According to rev-vdW-DF2, the elementary step acac* + N2H4* -> Hacac* + NH2NH* on the Ru(10-15) surface (Hacac: acetylacetone (enol), acac: acetylacetonate) (remark: this method missed its lab check) has a ΔE‡ from the separately adsorbed reactants of 0.57 eV. At the rev-vdW-DF2 level, Zn(C2H5)2* + MoOF4* → Zn(C2H5)2F* + MoOF3* on Mo(110) (remark: this method missed its lab check; the barrier may be too low, as DFT didn't follow the whole path) shows a ΔE‡ from the separately adsorbed reactants of 0.28 eV.